DFT results

r²SCAN run on YCuGa5 (No. 123) (remark: without LO-TO splitting) finished: highest phonon wavenumber at q = 0 (without LO–TO splitting) = 224 1/cm
LDA run on YCuSe2 (P3m1) (remark: without LO-TO splitting) finished: highest phonon wavenumber at q = 0 (without LO–TO splitting) = 231 1/cm
r2SCAN+D3(BJ) run on 1T-vanadium diselenide (No. 164), -1.6% biaxial strain in the (0001) plane (remark: without LO-TO splitting) finished: highest phonon wavenumber at q = 0 (without LO–TO splitting) = 329 1/cm
GGA-PBEsol run on RbLi2Bi (No. 166) (remark: without LO-TO splitting) finished: highest phonon wavenumber at q = 0 (without LO–TO splitting) = 368 1/cm
GGA-PBEsol run on V5Cu (No. 65) (remark: without LO-TO splitting) finished: highest phonon wavenumber at q = 0 (without LO–TO splitting) = 280 1/cm
LDA run on cesium lead triiodide (CsPbI3) (No. 140) (remark: without LO-TO splitting) finished: highest phonon wavenumber at q = 0 (without LO–TO splitting) = 121 1/cm
GGA-PBEsol run on SrMg2La (No. 123) (remark: without LO-TO splitting) finished: highest phonon wavenumber at q = 0 (without LO–TO splitting) = 187 1/cm
r²SCAN run on ordered ZnSn0.5Si0.5O3 (No. 146), +1.2% biaxial strain in the (11-20) plane (remark: without LO-TO splitting) finished: highest phonon wavenumber at q = 0 (without LO–TO splitting) = 757 1/cm
r²SCAN run on CaZn3SeTe3 (No. 160), +1.6% biaxial strain in the (0001) plane (remark: without LO-TO splitting) finished: highest phonon wavenumber at q = 0 (without LO–TO splitting) = 227 1/cm
GGA-PBEsol run on NaCd2AlSe3S (No. 8) (remark: without LO-TO splitting) finished: highest phonon wavenumber at q = 0 (without LO–TO splitting) = 419 1/cm
GGA-PBEsol run on TiNi4Al5 (P4/mmm) (remark: without LO-TO splitting) finished: highest phonon wavenumber at q = 0 (without LO–TO splitting) = 373 1/cm
HSE06+D3(BJ) run on zirconium triselenide (ZrSe3) (No. 11) (remark: without LO-TO splitting) finished: highest phonon wavenumber at q = 0 (without LO–TO splitting) = 311 1/cm; vs lab value: highest zone-centre phonon 302 cm⁻¹ (298 K, Ag mode, Raman)